DFT results

Q: What does r²SCAN shifted to the HSE06 gap + spin-orbit coupling give for the bismuth indium fluoride BiInF4 in I41/amd?
A: The calculated onset above band gap is 0.25 eV, the onset of direct absorption at 10 per μm is 2.90 eV, the direct absorption at 589 nm is 0.00 per μm and the efficiency of an ideal solar cell 0.5 μm thick by direct absorption is 11.0 %.

Q: What does r²SCAN+rVV10 shifted to the HSE06 gap give for the gold iridium telluride AuIrTe2 in R-3m?
A: The calculated onset above band gap is 1.21 eV, the onset of direct absorption at 10 per μm is 2.03 eV, the direct absorption at 589 nm is 15 per μm and the efficiency of an ideal solar cell 0.5 μm thick by direct absorption is 6.2 %.

Q: What does r²SCAN shifted to the HSE06 gap give for SrNb(PO4)2 in C2/m?
A: The calculated onset above band gap is 0.11 eV, the onset of direct absorption at 10 per μm is 3.52 eV, the direct absorption at 589 nm is 0.00 per μm and the efficiency of an ideal solar cell 0.5 μm thick by direct absorption is 4.9 %.

Task: estimate the r²SCAN+U shifted to the HSE06 gap result for the cesium uranium iodide CsUI6 in R-3.
Answer: calculated onset above band gap 0.02 eV, onset of direct absorption at 10 per μm 2.00 eV, direct absorption at 589 nm 17 per μm and efficiency of an ideal solar cell 0.5 μm thick by direct absorption 24.8 %

Q: What does r²SCAN+rVV10 shifted to the HSE06 gap give for PbBi2Po4 in R-3m?
A: The calculated onset above band gap is 0.39 eV, the onset of direct absorption at 10 per μm is 1.01 eV, the direct absorption at 589 nm is 150 per μm and the efficiency of an ideal solar cell 0.5 μm thick by direct absorption is 2.8 %.

Q: What does r²SCAN+rVV10 shifted to the HSE06 gap give for Li2NpSbTe4 in P2/m?
A: The calculated onset above band gap is 0.40 eV, the onset of direct absorption at 10 per μm is 2.22 eV, the direct absorption at 589 nm is 7.0 per μm and the efficiency of an ideal solar cell 0.5 μm thick by direct absorption is 23.2 %.

Task: estimate the r²SCAN+rVV10 shifted to the HSE06 gap result for the barium lanthanum copper selenide BaLaCuSe3 in Pnma.
Answer: calculated onset above band gap 0.44 eV, onset of direct absorption at 10 per μm 3.39 eV, direct absorption at 589 nm 0.024 per μm and efficiency of an ideal solar cell 0.5 μm thick by direct absorption 11.7 %

Task: estimate the r²SCAN+U+rVV10 shifted to the HSE06 gap result for the thallium manganese bromide TlMnBr4 in P-1.
Answer: calculated onset above band gap 0.24 eV, onset of direct absorption at 10 per μm 1.64 eV, direct absorption at 589 nm 13 per μm and efficiency of an ideal solar cell 0.5 μm thick by direct absorption 24.7 %

Task: estimate the r²SCAN+rVV10 shifted to the HSE06 gap result for Rb3LaU2Se6 in C2/m.
Answer: calculated onset above band gap 0.00 eV, onset of direct absorption at 10 per μm 1.27 eV, direct absorption at 589 nm 7.5 per μm and efficiency of an ideal solar cell 0.5 μm thick by direct absorption 31.5 %

Task: estimate the r²SCAN+rVV10 shifted to the HSE06 gap result for C12H8N2NaO8P in P-1.
Answer: calculated onset above band gap 0.04 eV, onset of direct absorption at 10 per μm 3.55 eV, direct absorption at 589 nm 0.00 per μm and efficiency of an ideal solar cell 0.5 μm thick by direct absorption 1.1 %

Task: estimate the r²SCAN+rVV10 shifted to the HSE06 gap result for Ag3TcBr7 in Cm.
Answer: calculated onset above band gap 0.04 eV, onset of direct absorption at 10 per μm 2.25 eV, direct absorption at 589 nm 8.2 per μm and efficiency of an ideal solar cell 0.5 μm thick by direct absorption 22.6 %

Task: estimate the r²SCAN shifted to the HSE06 gap result for the rubidium barium neptunium oxide Rb2BaNp2O7 in I4/mmm.
Answer: calculated onset above band gap 0.46 eV, onset of direct absorption at 10 per μm 4.01 eV, direct absorption at 589 nm 0.00 per μm and efficiency of an ideal solar cell 0.5 μm thick by direct absorption 3.8 %

Q: What does r²SCAN+rVV10 shifted to the HSE06 gap give for ordered BiSeI0.5Br0.5 in P3m1?
A: The calculated onset above band gap is 0.11 eV, the onset of direct absorption at 10 per μm is 2.50 eV, the direct absorption at 589 nm is 2.0 per μm and the efficiency of an ideal solar cell 0.5 μm thick by direct absorption is 22.8 %.

Q: What does r²SCAN+rVV10 shifted to the HSE06 gap give for BaAgNpSe3 in Cmcm?
A: The calculated onset above band gap is 0.34 eV, the onset of direct absorption at 10 per μm is 2.56 eV, the direct absorption at 589 nm is 5.4 per μm and the efficiency of an ideal solar cell 0.5 μm thick by direct absorption is 23.3 %.

Q: What does r²SCAN+U shifted to the HSE06 gap give for In3UI2Br6 in C2/m?
A: The calculated onset above band gap is 0.08 eV, the onset of direct absorption at 10 per μm is 1.79 eV, the direct absorption at 589 nm is 18 per μm and the efficiency of an ideal solar cell 0.5 μm thick by direct absorption is 14.4 %.

Q: What does r²SCAN shifted to the HSE06 gap give for the sodium copper protactinium selenide Na2Cu2PaSe4 in C2/m?
A: The calculated onset above band gap is 0.05 eV, the onset of direct absorption at 10 per μm is 3.19 eV, the direct absorption at 589 nm is 1.3 per μm and the efficiency of an ideal solar cell 0.5 μm thick by direct absorption is 18.6 %.

Q: What does r²SCAN shifted to the HSE06 gap give for Rb2Pd3HfS6 in Fmmm?
A: The calculated onset above band gap is 0.53 eV, the onset of direct absorption at 10 per μm is 2.84 eV, the direct absorption at 589 nm is 0.00 per μm and the efficiency of an ideal solar cell 0.5 μm thick by direct absorption is 8.0 %.

Q: What does r²SCAN shifted to the HSE06 gap give for KYbSiS4 in P21?
A: The calculated onset above band gap is 0.02 eV, the onset of direct absorption at 10 per μm is 2.23 eV, the direct absorption at 589 nm is 1.8 per μm and the efficiency of an ideal solar cell 0.5 μm thick by direct absorption is 20.9 %.

Task: estimate the r²SCAN shifted to the HSE06 gap result for the zinc iridium niobium oxide ZnIrNbO6 in P42nm.
Answer: calculated onset above band gap 0.09 eV, onset of direct absorption at 10 per μm 1.54 eV, direct absorption at 589 nm 22 per μm and efficiency of an ideal solar cell 0.5 μm thick by direct absorption 29.6 %

Q: What does r²SCAN+rVV10 shifted to the HSE06 gap give for intermetallic Cs2ZrBi2 in Ibam?
A: The calculated onset above band gap is 0.12 eV, the onset of direct absorption at 10 per μm is 1.03 eV, the direct absorption at 589 nm is 12 per μm and the efficiency of an ideal solar cell 0.5 μm thick by direct absorption is 19.1 %.

Task: estimate the r²SCAN+rVV10 shifted to the HSE06 gap result for ordered Hg0.5Cd0.5S in Pna21.
Answer: calculated onset above band gap 0.03 eV, onset of direct absorption at 10 per μm 2.69 eV, direct absorption at 589 nm 7.2 per μm and efficiency of an ideal solar cell 0.5 μm thick by direct absorption 32.2 %

Q: What does r²SCAN shifted to the HSE06 gap give for LiTlO2 in I41/amd?
A: The calculated onset above band gap is 1.29 eV, the onset of direct absorption at 10 per μm is 2.83 eV, the direct absorption at 589 nm is 0.00 per μm and the efficiency of an ideal solar cell 0.5 μm thick by direct absorption is 4.7 %.

Q: What does r²SCAN+rVV10 shifted to the HSE06 gap give for the rubidium potassium zinc arsenide Rb2K2ZnAs2 in R-3m?
A: The calculated onset above band gap is 0.78 eV, the onset of direct absorption at 10 per μm is 2.73 eV, the direct absorption at 589 nm is 0.57 per μm and the efficiency of an ideal solar cell 0.5 μm thick by direct absorption is 13.9 %.

Q: What does r²SCAN shifted to the HSE06 gap give for SrTb2S4 in Pnma (remark: 4f levels left out)?
A: The calculated onset above band gap is 0.72 eV, the onset of direct absorption at 10 per μm is 3.98 eV, the direct absorption at 589 nm is 0.00 per μm and the efficiency of an ideal solar cell 0.5 μm thick by direct absorption is 2.2 %.

Task: estimate the r²SCAN+rVV10 shifted to the HSE06 gap result for Cs5Au2OI in Immm.
Answer: calculated onset above band gap 0.75 eV, onset of direct absorption at 10 per μm 2.86 eV, direct absorption at 589 nm 0.068 per μm and efficiency of an ideal solar cell 0.5 μm thick by direct absorption 6.2 %

Q: What does r²SCAN+rVV10 shifted to the HSE06 gap give for YBr in R-3m?
A: The calculated onset above band gap is 0.45 eV, the onset of direct absorption at 10 per μm is 1.20 eV, the direct absorption at 589 nm is 24 per μm and the efficiency of an ideal solar cell 0.5 μm thick by direct absorption is 16.7 %.

Q: What does r²SCAN+U shifted to the HSE06 gap give for Mn3Sn3Te2O16 in Cm?
A: The calculated onset above band gap is 0.04 eV, the onset of direct absorption at 10 per μm is 3.75 eV, the direct absorption at 589 nm is 2.0 per μm and the efficiency of an ideal solar cell 0.5 μm thick by direct absorption is 24.9 %.

Task: estimate the r²SCAN+U shifted to the HSE06 gap result for Co2FeV3(PO4)6 in P1.
Answer: calculated onset above band gap 0.02 eV, onset of direct absorption at 10 per μm 1.59 eV, direct absorption at 589 nm 0.80 per μm and efficiency of an ideal solar cell 0.5 μm thick by direct absorption 19.0 %

Task: estimate the r²SCAN+U+rVV10 shifted to the HSE06 gap result for the potassium sodium vanadium iodide K2NaVI6 in R-3.
Answer: calculated onset above band gap 0.07 eV, onset of direct absorption at 10 per μm 3.20 eV, direct absorption at 589 nm 6.8 per μm and efficiency of an ideal solar cell 0.5 μm thick by direct absorption 24.6 %

Task: estimate the r²SCAN+U shifted to the HSE06 gap result for the calcium titanium oxide CaTi2O4 in I41/a.
Answer: calculated onset above band gap 0.18 eV, onset of direct absorption at 10 per μm 2.91 eV, direct absorption at 589 nm 0.00 per μm and efficiency of an ideal solar cell 0.5 μm thick by direct absorption 12.5 %

Task: estimate the r²SCAN+rVV10 shifted to the HSE06 gap result for EuAg2SiSe4 in I222.
Answer: calculated onset above band gap 0.67 eV, onset of direct absorption at 10 per μm 2.82 eV, direct absorption at 589 nm 0.99 per μm and efficiency of an ideal solar cell 0.5 μm thick by direct absorption 16.1 %

Q: What does r²SCAN+U+rVV10 shifted to the HSE06 gap give for the potassium lead chromium bromide KPb2CrBr8 in P2/m?
A: The calculated onset above band gap is 0.16 eV, the onset of direct absorption at 10 per μm is 2.97 eV, the direct absorption at 589 nm is 0.00 per μm and the efficiency of an ideal solar cell 0.5 μm thick by direct absorption is 12.7 %.